Computed values

## Cr2O3 [Immm], (010) surface, 7.7 Å film
PBEsol results
remark: not the ground state
magnetization M: 1.20 μB/atom

## Hf2Co2In intermetallic, (100) slab, around 7 Å in thickness, indices relative to the ordered structure's axes, outermost Co exchanged for Mn
HSE06 results
magnetization M: 0.81 μB/atom

## FeTeO3F [P21/c], (001) surface plane, film 6.2 angstroms in thickness
HSE12s results
remark: not the ground state
magnetization M: 0.83 μB/atom

## NdBr3 (neodymium bromide) [Cmcm], isolated sheet, 1L
rVV10+U results
magnetization M: 0.75 μB/atom